Simulation summary

With DFT-PBEsol, we obtain for tetragonal ZnMg2Ge2O7 in P-42_1m, #113 a conduction-band effective mass of 0.31 mₑ.

With HSE06+D3(BJ), we obtain for triclinic C17H10N5O8Te4 in P-1, #2 (remark: doubtful: the cell isn't fully relaxed) a conduction-band effective mass of 2.88 mₑ.

Calculations on C3H3BrN2S3 in P21/m with rVV10 yield a conduction-band effective mass of 3.62 mₑ.

With DFT-HSE06, we obtain for Rb3SbF6 in R3 (-1% biaxial strain in the (0001) plane) a conduction-band effective mass of 1.68 mₑ.

Calculations on a sheet of BiSb3SeTe5 (+4% uniaxial strain in its plane, at right angles to a shortest lattice vector) with rSCAN yield a conduction-band effective mass of 0.12 mₑ.

Calculations on trigonal In2BN3 in P3m1, #156 with DFT-PBEsol (remark: doubtful: the gap is so narrow that the bands may be inverted) yield a conduction-band effective mass of 0.06 mₑ.

With LAK, we obtain for rhombohedral Mg2Cd3Te5 in R3m, #160 ((0001) in-plane biaxial strain of +1.6%) a conduction-band effective mass of 0.14 mₑ.

With DFT-PBEsol, we obtain for monoclinic FeKSe2 in C2/c, #15 ((001) in-plane biaxial strain of +0.75%) (remark: doubtful: the gap is so narrow that the bands may be inverted) a conduction-band effective mass of 2.15 mₑ.